Simulation summary

CaCu5 (space group P6/mmm) by LDA → density of states within about 0.2 eV of the Fermi level 0.431 states/eV per atom